RhNaTe2 (space group P-3m1) | r2SCAN | ρ: 6.30 g/cm^3 | decomposition energy (negative if stable): -3 meV/atom | cohesive energy per atom: 3.46 eV atom⁻¹